Simulation summary

PBE predicts that Ti3InB4 (space group No. 187) has a total magnetic moment per atom of 0.00 μB/atom. r2SCAN gives Ba3Zr2O7 (space group No. 139) a density of 6.08 g/cm³, a decomposition energy (negative if stable) of -1 meV/atom and a cohesive energy of 6.59 eV atom⁻¹. r2SCAN+U predicts that KMoF4 (space group Cmcm) has a density of 3.43 g/cm³ and a decomposition energy (negative if stable) of -9 meV/atom. r2SCAN+rVV10 predicts that CuAu-ordered GaSb0.5As0.5 has a formation energy per atom of -0.29 eV atom⁻¹. HSE06 predicts that Cs3TaS4 (space group No. 36) has a theoretical VBM–CBM gap of 3.79 eV. HSE06 predicts that Rb2TlLu2F9 (space group P-3m1) has a formation energy per atom of -3.42 eV atom⁻¹. r2SCAN gives CsLiNpS3 (space group Cmcm) a formation energy per atom of -1.80 eV atom⁻¹. r2SCAN+U gives MnFeO3 (space group No. 9) a total magnetic moment per atom of 0.00 μB/atom. PBE predicts that EuO2H (space group No. 166) has a formation energy per atom of -2.13 eV atom⁻¹. PBE predicts that NaV2O4 (space group C2/m) has a largest atomic magnetic moment of 1.03 μB, a magnetization of 0.00 T, an absolute DOS spin polarization at EF of 0.0 % and a magnetic energy difference ΔE = E_other − EFM (lowest-energy other order) of -2 meV per magnetic atom. r2SCAN gives FeCr5S8 (space group No. 12) a density of 4.01 g/cm³, a decomposition energy (negative if stable) of 17 meV/atom, a cohesive energy of 4.23 eV atom⁻¹ and a density of states at the Fermi level of 0.15 per eV per atom. r2SCAN gives K2NiFeO4 (space group No. 82) a largest atomic magnetic moment of 3.40 μB, a magnetization of 0.19 T and a magnetic energy difference ΔE = E_other − EFM (lowest-energy other order) of -415.3 meV per magnetic atom. Experiment gives SeOBr2 (phase not stated) a formation enthalpy of -140 kJ/mol (298.15 K). r2SCAN+D4 gives selenium oxydibromide (SeOBr2) (space group No. 82) a formation energy per atom of -0.34 eV atom⁻¹. r2SCAN predicts that sodium tetrathioantimonate (Na3SbS4) (space group No. 121) has a total magnetic moment per atom of 0.00 μB/atom. r2SCAN+rVV10 predicts that Li2MnCl4 (space group No. 12) has a theoretical VBM–CBM gap of 3.41 eV. HSE06 predicts that BaCaMo2O8 (space group No. 15) has a formation energy per atom of -2.54 eV atom⁻¹. r2SCAN gives YThMo2N6 (space group No. 44) a total magnetic moment per atom of 0.00 μB/atom. r2SCAN+U predicts that Na2La3Fe3O12 (space group No. 1) has a formation energy per atom of -2.36 eV atom⁻¹. r2SCAN+rVV10 gives SrBi2S4 (space group Pnma) a density of 5.85 g/cm³, a decomposition energy (negative if stable) of 1 meV/atom and a cohesive energy of 3.81 eV atom⁻¹. r2SCAN+U predicts that Li4Fe3O8 (space group No. 212) has a density of 3.86 g/cm³ and a decomposition energy (negative if stable) of 60 meV/atom. PBE predicts that Ta4VB5 (space group No. 63) has a V/N of 10.9 Å3/atom. r2SCAN+rVV10 gives Na3Ni11Co3O28 (space group P1) a V/N of 11.4 Å3/atom. r2SCAN gives K4Cu4AlF15 (space group No. 83) a formation energy per atom of -2.61 eV atom⁻¹. r2SCAN predicts that Rh4Cu2P3 (space group No. 139) has a density of 8.44 g/cm³, a cohesive energy of 4.97 eV atom⁻¹ and a density of states at the Fermi level of 0.418 per eV per atom.